First-principles data

When a free-standing (011) slab of nonpolar orthorhombic (Pbcn) Hf0.5Zr0.5O2 with 8 cation layers (2 H2O adsorbed on each side of the slab per 38 Å² cell, Hf and Zr on alternating planes, indexed to a 4.9 × 5.7 × 5.2 Å bulk cell) is calculated with r²SCAN+rVV10 (remark: not checked against measurements; it may have no barrier to the lower form; sensitive to the arrangement of H; only metastable), the average cation–OH bond length for OH coordinated to 2 cations on the lower-vacuum-level face is 2.13 angstrom and the average Bader charge of OH bridging 2 cations on the termination with the lower vacuum level is -0.68 e. We ran r²SCAN+rVV10 on an isolated slab of 6 cation layers cleaved from bulk brookite TiO2 parallel to (010) (planes indexed using lattice constants 9.2, 5.4, 5.1 Å, after adsorption of 2 HF on each face of the 47 Å² cell) (remark: not checked against measurements; sensitive to the arrangement of H) and found that its average cation–OH bond length for OH coordinated to 2 cations on the lower-vacuum-level face is 1.99 angstrom and its average Bader charge of OH bridging 2 cations on the termination with the lower vacuum level is -0.59 e. When a free-standing (111) film of 5 cation layers cut from non-polar orthorhombic (Pbcn) ZrO2 (indexed on a 5.0 × 5.6 × 5.2 Å cell, with 1 HF taken up on each face per 48 Å² cell) is calculated with r²SCAN+rVV10 (remark: not checked against measurements; the Pbcn crystal isn't quite a minimum; it may have no barrier to the lower form; sensitive to the arrangement of H; only metastable), the average cation–OH bond length for OH coordinated to 2 cations on the lower-vacuum-level face is 2.24 angstrom and the average Bader charge of OH bridging 2 cations on the termination with the lower vacuum level is -0.68 e.